Compound & Space group & System & Theory & Remark & Result \\
\hline
Ti3Au2NiGaAl2 & Amm2 & - & r2SCAN & - & V/N 15.6 Å³/atom \\
In4GaAsSb4 & Imm2 & +2.4% equibiaxial strain in (001) & r2SCAN & without LO-TO splitting & highest phonon wavenumber at q = 0 (without LO–TO splitting) 201 1/cm \\